Within PET-OMat-S (machine-learned potential), InSnAs (No. 107) is found to have a volume of 26.3 Å³/atom.

Within MS-B86bl, Ru₂NiAl₃ (No. 123) (+1.6% uniaxial strain along [001], other dimensions held) is found to have a calculated band gap of 0.00 eV.